Within DFT (r2SCAN), Mg4AuSn [R-3m] is found to have an avg. Bader charge (Mg) of 1.48 e, an avg. Bader charge (Au) of -3.13 e and an avg. Bader charge (Sn) of -2.80 e.
Y3O3Se [R-3] was studied in DFT (r2SCAN), where its bulk modulus B0 equals 106 GPa.
Nd2WO6 (neodymium oxytungstate) [C2/c] was studied in DFT (r2SCAN), where its avg. Bader charge (Nd) equals 2.26 e, its avg. Bader charge (W) equals 3.05 e and its avg. Bader charge (O) equals -1.26 e.
Within DFT (r2SCAN), Cs4Au2Cl [Fdd2] is found to have an electric field gradient (EFG) Vzz at chlorine nuclei of -0.27 ×10²¹ V/m², a Cl-site field-gradient asymmetry parameter of 0.15, a magnitude of the Cl quadrupole coupling constant of 0.530 MHz and a highest Cl NQR frequency of 0.266 MHz.
Pt2CuSn [Pmmn] was studied in DFT (r2SCAN), where its imaginary part of the interband dielectric function at 3 eV equals 10 and its imaginary part of the interband dielectric function at 5 eV equals 7.3.
HoNiSn2 [Pnma] was studied in DFT (r2SCAN) (remark: 4f levels left out), where its theoretical bandgap energy equals 0.00 eV.
Nb6FeGa2 [P-62m] was studied in DFT (r2SCAN), where its imaginary part of the interband dielectric function at 0.5 eV equals 68, its imaginary part of the interband dielectric function at 0.75 eV equals 68, its imaginary part of the interband dielectric function at 1 eV equals 41, its imaginary part of the interband dielectric function at 1.25 eV equals 35, its imaginary part of the interband dielectric function at 1.5 eV equals 35 and its imaginary part of the interband dielectric function at 2 eV equals 25.
BaCuInSn2 [Imm2] was studied in DFT (r2SCAN), where its avg. Bader charge (Ba) equals 1.24 e, its avg. Bader charge (Cu) equals -0.39 e, its avg. Bader charge (In) equals -0.05 e and its avg. Bader charge (Sn) equals -0.40 e.
Within DFT (r2SCAN), Ga2Se2S [Cc] is found to have an average Bader volume of Ga of 13.9 Å^3, an average Bader volume of Se of 31.8 Å^3 and an average Bader volume of S of 28.5 Å^3.
Within r2SCAN+rVV10, HfZr2Bi3 [Cmcm] is found to have a modulus of rigidity of 56.6 GPa, a modulus of elasticity of 142 GPa, a Poisson's coefficient ν of 0.25, a mass density of 11 g cm⁻³, a bulk modulus B of 93.7 GPa and a universal elastic anisotropy index of 0.64.
ScTi2Ta [P4/mmm] was studied in DFT (r2SCAN), where its net magnetization equals 0.26 μ_B/atom.
Within r2SCAN+rVV10, BaTe2 (barium ditelluride) [Pnma] is found to have an energy above the ground-state hull of 6 meV per atom, an E_coh of 3.84 eV per atom, a mass density of 5.96 g cm⁻³ and an energy of formation including the spin-orbit interaction of -1.423 eV per atom.
Ni2CuZn [P4/mmm] was studied in DFT (r2SCAN), where its ΔEf equals -0.10 eV per atom.
Within r2SCAN+rVV10, AlBr3·6H2O [R-3c] is found to have an electron density-of-states effective mass of 0.40 m_e, a NC (300 K) of 6.2e+18 per cm³, a splitting between the lowest and second-lowest conduction bands of 2.03 eV, a hole effective mass of 2.7 m_e, a hole density-of-states effective mass of 2.5 m_e and an effective density of states for holes at T = 300 K of 1e+20 per cm³.
Ir5In2B4 [Cm] was studied in DFT (r2SCAN), where its mean interband ε″ (800–2500 nm) equals 24.
Within DFT (r2SCAN), K2HfH6 [P-62m] is found to have a minimum hafnium–hydrogen bond distance d_min of 1.95 Å and a minimum potassium–hydrogen bond distance d_min of 2.64 Å.
Within r2SCAN+U, Li6Fe5O12 [C2] is found to have a conduction-band effective mass of 3.60 m_e.
PbSnCl6 [R-3] was studied in r2SCAN+rVV10, where its avg. Bader charge (Pb) equals 1.38 e, its avg. Bader charge (Sn) equals 2.15 e and its avg. Bader charge (Cl) equals -0.59 e.
Within hybrid DFT (HSE06), Na2TlCdF8 [Pmmm] is found to have a theoretical bandgap energy of 0.00 eV.
Mn2Rh6B [Fm-3m] was studied in DFT (r2SCAN), where its maximum sphere-projected spin moment equals 4.06 Bohr magnetons.
Cu2Ag3Au3 [Immm] was studied in DFT (r2SCAN), where its minimum copper–gold bond distance d_min equals 2.65 Å, its minimum copper–silver bond distance d_min equals 2.69 Å, its NN Ag–Ag separation equals 2.89 Å and its minimum silver–gold bond distance d_min equals 2.90 Å.
Gd7LuO12 [I212121] was studied in DFT (r2SCAN), where its effective density of states for holes at T = 300 K equals 4.6e+20 per cm³, its ΔE to next VB (same spin) equals 0.00 eV and its ΔE to VB top of opposite spin equals 0.06 eV.
Pd3PtAl3Ge [R3] was studied in DFT (r2SCAN), where its minimum palladium–germanium bond distance d_min equals 2.57 Å, its minimum platinum–germanium bond distance d_min equals 2.57 Å and its minimum palladium–aluminum bond distance d_min equals 2.59 Å.
Within DFT (r2SCAN), KAg2YF6 [R3] is found to have an avg. Bader charge (K) of 0.90 e, an avg. Bader charge (Ag) of 0.77 e, an avg. Bader charge (Y) of 2.38 e and an avg. Bader charge (F) of -0.80 e.